Calculations on Cs3Zn3As2P (Cmcm) with r2SCAN yield a density of 4.78 g/cm^3, an E_compound − E_competing phases of 2 meV per atom and a cohesion energy of 2.28 eV atom⁻¹.
With r2SCAN, we obtain for the (01-15) surface of Hf8C5 (R-3m) a surface energy of 2.50 J/m2.
Calculations on a rhombohedral Ga₉Cu₂Ir₄(21-31) slab (R3) with r2SCAN yield a surface energy of 1.30 J/m2.
Calculations on Li_Mg in rhombohedral ordered Mg₀.₅Hg₀.₅O (R-3m) with the study of a defect (r2SCAN, against HSE06's band edges, with one trapped carrier's self-interaction removed) yield a formation energy of the defect with the Fermi level at mid-gap, under growth conditions that favour it of 1.51 eV.
Calculations on YPdAu (I4mm) with r2SCAN yield an incompressibility of 108 GPa.
Calculations on β-alumina-type Ga₁₁KO₁₇ with r2SCAN yield an incompressibility of 149 GPa.
With HSE06, we obtain for tetragonal In₂CdSiP₄ (I-42m) a calculated E_g of 2.07 eV.
Calculations on monoclinic Sn₂Ti₂Ga₂O₉ (P2₁) with r2SCAN yield an atomic volume of 13.2 A^3/atom.
With r2SCAN, we obtain for CoPtGe2 (P21/m) (slab: large) an E_ad of H using r²SCAN of -0.31 eV, an E_ad of S using r²SCAN of -1.04 eV and a r2SCAN adsorption energy of H relative to that of S of 0.73 eV.
With r2SCAN, we obtain for tetragonal BiGa₃Ir₄Sr (P4/nmm) a formation enthalpy of -0.42 eV atom⁻¹.
Calculations on NbS (I41md) with r2SCAN+rVV10 yield a density of 6.69 g/cm^3, an E_compound − E_competing phases of 40 meV per atom, a cohesion energy of 6.05 eV atom⁻¹ and an electronic density of states at the Fermi level N(E_F) of 0.52 per eV per atom.
With r2SCAN+rVV10, against HSE06's band edges, we obtain for Hᵢ in tetragonal Zn₄GeTe₅ (I-4) an E_A − E_V of 0.53 eV, a deepest defect energy level (above the VBM or below the CBM, whichever is closer) of 0.53 eV and a defect formation energy of interstitial hydrogen in the +1 charge state for E_F at the top of the valence band of 1.31 eV.